Calculations on a (100)-oriented surface of Fe-Co compound Fe₃Co (#51) (thickness t = 4.0 Å) with DFT-PBEsol yield a magnetic moment of 2.4 μ_B/atom. With RPBE, we obtain for an In_{Sn} center in SnSiGe₂ (#160) (site fraction 1/7) (remark: doubtful: it includes the strain energy of another functional's geometry) a substitutional energy of 0.3 eV. Calculations on the FeB-type YNi (010) surface (thickness t = 8.1 Å) with DFT-r2SCAN yield a work function φ of 3.4 eV. Calculations on the (11-20) surface of MoSiC2 (P3m1) (9.4 Å film) with PW91 (remark: doubtful: it includes the strain energy of another functional's geometry) yield a specific surface energy of 1.9 J m⁻². Calculations on the (010) surface of InGa2As3 (Imm2) (12.5 Å film) with HSE03 yield an ionization energy of 5.2 eV. With DFT-PBEsol, we obtain for a (111) film of PtNi3 (about 8 Å thick, with Fe for the outermost Pt) a density of states within about 0.2 eV of the Fermi energy of 1.409 states/eV per atom, a spin polarisation in the vicinity of the Fermi level of -75.73 % and a largest local magnetic moment (spin contribution) of 3.030 Bohr magnetons. With DFT-PBE, we obtain for the (110) surface of Ni3Ga2Sb2 (C2/m) (7.3 Å film) a specific surface energy of 1.0 J m⁻². Calculations on the (100) surface of Zn5S3SeTe (Imm2) (3.9 Å film) with DFT-HSE06 yield an electron affinity of 2.8 eV.